Computed values

CaLaIn4 (Imm2) by HSE -> lowest optical phonon frequency at Γ (imaginary shown as negative) 32.51 cm-1